Calculations on ordered WTiTe2.5Se1.5 (space group No. 6) with BEEF-vdW (remark: doubtful: it includes the strain energy of another functional's geometry) yield an E_f of -0.4 eV atom⁻¹.
Calculations on ZnMgPoTe (space group No. 9) with r2SCAN meta-GGA (remark: without LO-TO splitting) yield a maximum zone-center phonon frequency (no LO-TO splitting) of 254 cm⁻¹.
With r2SCAN meta-GGA, we obtain for Sc2SbTe (space group No. 187) an electron-phonon resistivity at 300 K of 23 μΩ-cm.
With optB86b-vdW, we obtain for beta-tin (-3.6% uniaxial strain along [100]) (remark: doubtful) an E_strain of -1.080 meV/atom.